First-principles data

At the r2SCAN level, an In atom (neighbours O at 2.10, 2.11, 2.12, 2.18 and 2.37 Å; nearest metal Zn at 3.05 Å; 5.3 Å from the defect) at an O vacancy (charge +1; the missing O was bonded to 3 In and 1 Zn; nearest metals In at 1.6 Å, In at 2.0 Å, In at 2.8 Å, Zn at 2.8 Å and Zn at 3.3 Å) in amorphous InGaZnO4 of low density (5.24 g/cm³) (remark: not checked against measurements; a learned potential made the glass; this method's Ga and In couplings were 30 to 70% too small in two measured radicals; the isotropic part lacks core polarization; this form is never the stable one in HSE06) shows a ¹¹⁵In hyperfine tensor average (Axx + Ayy + Azz)/3 of 50.0 MHz, a smallest-magnitude principal value of the ¹¹⁵In hyperfine tensor of 46.4 MHz, a principal value of A(¹¹⁵In) with the second-largest magnitude of 46.7 MHz and a principal ¹¹⁵In hyperfine coupling constant of greatest magnitude of 56.9 MHz.

According to LAK on r2SCAN geometries, an In atom (neighbours O at 2.05, 2.07, 2.08, 2.21 and 2.23 Å; nearest metal In at 2.94 Å; 4.87 Å from the defect) at an O vacancy holding two H (charge +1; as H2; the missing O was bonded to 1 In and 2 Ga; nearest metals Ga at 1.8 Å, In at 2.1 Å, Ga at 3.0 Å, Ga at 3.0 Å and Ga at 3.2 Å) in amorphous In-Ga oxide (In:Ga = 1:1) (remark: not checked against measurements; a learned potential made the glass; it may ionize in a larger cell; the isotropic part lacks core polarization; this form is never the stable one in HSE06) has a ¹¹⁵In hyperfine tensor average (Axx + Ayy + Azz)/3 of 146 MHz, a smallest-magnitude principal value of the ¹¹⁵In hyperfine tensor of 143 MHz, a principal value of A(¹¹⁵In) with the second-largest magnitude of 143 MHz and a principal ¹¹⁵In hyperfine coupling constant of greatest magnitude of 152 MHz.

At the LAK on r2SCAN geometries level, an In atom (neighbours O at 2.07, 2.10, 2.17, 2.19 and 2.44 Å; nearest metal Ga at 3.13 Å; 2.13 Å from the defect) at an O vacancy (charge +1; the missing O was bonded to 1 In and 2 Ga; nearest metals Ga at 1.8 Å, In at 2.1 Å, Ga at 2.6 Å, Ga at 3.4 Å and Ga at 3.7 Å) in a-In–Ga–Zn–O with cation ratio In:Ga:Zn = 2:3:1 (remark: not checked against measurements; a learned potential made the glass; the isotropic part lacks core polarization; this form is never the stable one in HSE06) shows a ¹¹⁵In hyperfine tensor average (Axx + Ayy + Azz)/3 of 1455 MHz, a smallest-magnitude principal value of the ¹¹⁵In hyperfine tensor of 1408 MHz, a principal value of A(¹¹⁵In) with the second-largest magnitude of 1414 MHz and a principal ¹¹⁵In hyperfine coupling constant of greatest magnitude of 1544 MHz.

According to r2SCAN, an In atom (neighbours O at 2.14, 2.15, 2.17, 2.19, 2.22 and 2.39 Å; nearest metal Ga at 3.04 Å; 4.05 Å from the defect) at an O vacancy holding two H (charge +1; as H2; the missing O was bonded to 1 In and 2 Ga; nearest metals Ga at 2.1 Å, In at 2.5 Å, Ga at 2.6 Å, Ga at 2.9 Å and Ga at 3.4 Å) in amorphous In-Ga-Zn oxide (In:Ga:Zn = 1:4:1) (remark: not checked against measurements; a learned potential made the glass; this method's Ga and In couplings were 30 to 70% too small in two measured radicals; the isotropic part lacks core polarization; this form is never the stable one in HSE06) has a ¹¹⁵In hyperfine tensor average (Axx + Ayy + Azz)/3 of 59.4 MHz, a smallest-magnitude principal value of the ¹¹⁵In hyperfine tensor of 58.9 MHz, a principal value of A(¹¹⁵In) with the second-largest magnitude of 59.4 MHz and a principal ¹¹⁵In hyperfine coupling constant of greatest magnitude of 59.8 MHz.

According to LAK on r2SCAN geometries, an In atom (neighbours O at 2.13, 2.13, 2.14, 2.20, 2.23 and 2.27 Å; nearest metal Ga at 2.99 Å; 2.83 Å from the defect) at interstitial H (charge 0; as H on metal; nearest metals Ga at 2.2 Å, In at 2.8 Å, Ga at 2.8 Å, Ga at 3.0 Å and Ga at 3.1 Å) in amorphous In-Ga oxide (In:Ga = 1:5) (remark: a learned potential made the glass; the structure isn't a minimum in HSE06; the isotropic part lacks core polarization; this form is never the stable one in HSE06) has a ¹¹⁵In hyperfine tensor average (Axx + Ayy + Azz)/3 of -52.4 MHz, a smallest-magnitude principal value of the ¹¹⁵In hyperfine tensor of -51.2 MHz, a principal value of A(¹¹⁵In) with the second-largest magnitude of -51.5 MHz and a principal ¹¹⁵In hyperfine coupling constant of greatest magnitude of -54.6 MHz.

At the r2SCAN level, an In atom (neighbours O at 2.12, 2.14, 2.19, 2.21, 2.23 and 2.24 Å; nearest metal Zn at 2.91 Å; 3.86 Å from the defect) at interstitial H (charge 0; as H on metal; nearest metals Zn at 1.7 Å, In at 2.2 Å, Zn at 2.6 Å, Ga at 3.0 Å and Ga at 3.2 Å) in a-In–Ga–Zn–O with cation ratio In:Ga:Zn = 5:1:3 (remark: a learned potential made the glass; the structure isn't a minimum in HSE06; this method's Ga and In couplings were 30 to 70% too small in two measured radicals; the isotropic part lacks core polarization; this form is never the stable one in HSE06) shows a ¹¹⁵In hyperfine tensor average (Axx + Ayy + Azz)/3 of -29.1 MHz, a smallest-magnitude principal value of the ¹¹⁵In hyperfine tensor of -28.6 MHz, a principal value of A(¹¹⁵In) with the second-largest magnitude of -29.0 MHz and a principal ¹¹⁵In hyperfine coupling constant of greatest magnitude of -29.5 MHz.

According to r2SCAN, an In atom (neighbours O at 2.09, 2.17, 2.25 and 2.31 Å; H at 2.09 Å; nearest metal In at 2.94 Å; 1.97 Å from the defect) with the most spin in its sphere at an O vacancy holding one H (charge 0; as H on metal; the missing O was bonded to 3 In and 1 Ga; nearest metals In at 2.0 Å, Ga at 2.1 Å, In at 2.2 Å, In at 2.3 Å and Zn at 3.2 Å) in amorphous In-Ga-Zn oxide (In:Ga:Zn = 3:1:2) (remark: not checked against measurements; a learned potential made the glass; it may ionize in a larger cell; this method's Ga and In couplings were 30 to 70% too small in two measured radicals; the isotropic part lacks core polarization; this form is never the stable one in HSE06) has a ¹¹⁵In hyperfine tensor average (Axx + Ayy + Azz)/3 of 2301 MHz, a smallest-magnitude principal value of the ¹¹⁵In hyperfine tensor of 2241 MHz, a principal value of A(¹¹⁵In) with the second-largest magnitude of 2245 MHz and a principal ¹¹⁵In hyperfine coupling constant of greatest magnitude of 2417 MHz.

According to r2SCAN, an In atom (neighbours O at 2.10, 2.10, 2.11, 2.17 and 2.32 Å; nearest metal Zn at 3.08 Å; 5.3 Å from the defect) at an O vacancy (charge +1; the missing O was bonded to 3 In; nearest metals In at 2.1 Å, In at 2.2 Å, In at 2.6 Å, In at 3.3 Å and Zn at 3.5 Å) in amorphous In-Ga-Zn oxide (In:Ga:Zn = 2:1:2) (remark: not checked against measurements; a learned potential made the glass; this method's Ga and In couplings were 30 to 70% too small in two measured radicals; the isotropic part lacks core polarization; this form is never the stable one in HSE06) has a ¹¹⁵In hyperfine tensor average (Axx + Ayy + Azz)/3 of 60.4 MHz, a smallest-magnitude principal value of the ¹¹⁵In hyperfine tensor of 59.5 MHz, a principal value of A(¹¹⁵In) with the second-largest magnitude of 59.8 MHz and a principal ¹¹⁵In hyperfine coupling constant of greatest magnitude of 61.9 MHz.